Calculated properties

Sc4In2AsTe (space group Cmmm, no. 65)
functional: HISS
remark: without LO-TO splitting
highest optical phonon frequency at Γ: 252 cm⁻¹

Ba4As2HBr (space group R-3m, no. 166)
functional: r²SCAN
remark: without LO-TO splitting
highest optical phonon frequency at Γ: 595 cm⁻¹

Cd2GeSiAs4 (space group I-4, no. 82), at 3 GPa
functional: PBEsol
remark: without LO-TO splitting
highest optical phonon frequency at Γ: 393 cm⁻¹

CaSc2Se4 (space group I422, no. 97)
functional: LDA
remark: without LO-TO splitting
highest optical phonon frequency at Γ: 322 cm⁻¹